Simulation summary

* Mn2AlIn (#123): PBEsol+DMFT largest lasting magnetic moment of any d shell in the paramagnetic regime 2.808 μ_B, instantaneous d-shell moment (maximum over sites) 3.131 μ_B
* BaHOBr (#186): PBEsol+D3(BJ) E_form -2.30 eV per atom
* MnCoPtGa (F-43m): DFT-r2SCAN density of states N(E) averaged over approximately EF ± 0.4 eV 0.262 states/eV per atom, spin polarization near the Fermi level 42.73 %, highest spin moment of any atom 3.609 μ_B
* B2 MoW (Pm-3m), 1 + 1 superlattice: PBEsol+DMFT largest lasting magnetic moment of any d shell in the paramagnetic regime 0.035 μ_B, instantaneous d-shell moment (maximum over sites) 1.713 μ_B
* Ti2Si (#129): DFT-r2SCAN C33 310.6 GPa, C44 83.04 GPa, Poisson's ratio from the Hill-averaged bulk and shear moduli 0.337
* AgAuIn2 (Pmc21), 1 + 1 superlattice: HSE12s+SOC theoretical E_gap 0.00 eV
* YRuPd (Imma): DFT-PBEsol density of states N(E) averaged over approximately EF ± 0.4 eV 0.713 states/eV per atom
* HfVS4 (#164): HSE06+D3(BJ) magnetic moment per atom 0.17 μB per atom